Simulation summary

formula & symmetry & method & remark & calculated band gap [eV] \\
\hline
AlFeCrHf & #216 & HSE06 & doubtful & 1.43 \\